DFT results

Compound & Space group & System & Theory & Remark & Result \\
\hline
molybdenum phosphide & P$\bar{6}$m2, #187 & gold incorporated on the phosphorus sublattice & r2SCAN meta-GGA & not checked against measurements & solution energy (against bulk Au and bulk P) 3.63 eV \\
OsAl & Pm-3m & Na on Os's site, rich limits set by the pure elements or spontaneous vacancies, ignoring other compounds & r2SCAN meta-GGA & not checked against measurements & solution energy (Os-rich, Na from bulk Na) 2.26 eV; solution energy (Al-rich, Na from bulk Na) 1.38 eV \\